## BaCaCu2Si2 (P-3m1), neutral Si-on-Cu antisite, 24-atom cell, from the pure elements
PET-OMat-S (machine-learned potential) results
formation energy: -1.0 eV

## MgPb4S2Se3(11-20) surface (R3m), film 8.3 angstroms in thickness
DFT-LDA results
remark: doubtful: it includes the strain energy of another functional's geometry
surface energy: 0.5 J/m²

## BiTeO3I (P2_1/c)
DD-r2SCANH results
theoretical widest gap near the Fermi level: 4.006 eV
theoretical gap between filled and empty levels: 4.006 eV

## Ge5Si3C6 (Cm)
DFT-LDA results
density of states within about 0.4 eV of the Fermi level: 0.103 states/eV per atom

## WSnS4, chromium substitutional on tin in a sheet, 1 out of 6
GGA-PBEsol results
spin polarisation near the Fermi level: -2.36 %
net spin moment of the cell: 1.11 μB
largest spin moment on one atom: 1.281 μB

## Ir2Rh (Immm), (001) surface, 16.2 Å film
HISS results
remark: doubtful: it includes the strain energy of another functional's geometry
surface energy: 3.8 J/m²

## CrPt4 (C2/m), Zn substituting for Pt (site 1 of 2), 1 in 24
r²SCAN results
substitution energy: -1.0 eV

## CaZn2GaAl (I-4m2)
BEEF-vdW results
density of states within about 0.4 eV of the Fermi level: 0.346 states/eV per atom

## Hf2PdGe2 (P4/mbm), arsenic substitutional on germanium, 1 out of 12
r2SCAN+D3(BJ) results
density of states within about 0.4 eV of the Fermi level: 0.366 states/eV per atom

## Sr2MoWO8 (I-4m2)
rSCAN results
remark: doubtful: it includes the strain energy of another functional's geometry
energy of mixing from SrWO4 and SrMoO4 in the I41/amd structure: 0.055 meV/atom

## Ti4NbGe3 (I4/mcm)
rev-vdW-DF2 results
remark: doubtful: it includes the strain energy of another functional's geometry
formation energy: -0.6 eV per atom

## Cd3HgS3Se (Amm2), neutral Hg-on-Se antisite, 32-atom cell, from the pure elements
MS0 results
remark: doubtful: it includes the strain energy of another functional's geometry
formation energy: 3.6 eV

## cubic perovskite BaMoO3 (Pm-3m), selenium substitutional on molybdenum, 1 out of 8
TM results
remark: doubtful: it includes the strain energy of another functional's geometry
substitution energy: 5.4 eV

## CrB-type NbB, gallium substitutional on boron, 1 out of 14
GGA-PBEsol results
density of states within about 0.4 eV of the Fermi level: 0.249 states/eV per atom

## CsRb3Ca2H8 (Amm2)
evGW0@r2SCAN results
theoretical band gap: 6.1 eV

## Ti2Co3Ga (P-3m1), (10-10) surface, 10.6 Å film
MS-PBEl results
remark: doubtful: it includes the strain energy of another functional's geometry
surface energy: 2.6 J/m²